Within r2SCAN, cleavage through a sheet of Be on Ir sites in the (111) plane of Ir [Fm-3m] (3.91 Be per nm² or 1 per 4 primitive cells of the plane, neutral cell, cut between atomic planes 2.22 Å apart) (remark: this method missed its lab check) is found to have a change in relaxed work of separation per Be atom (bulk-to-surface segregation energy, negative if embrittling) of 0.19 eV and a change in relaxed work of separation ΔW_sep/W_sep,0 relative to the pure crystal of 2.3 %.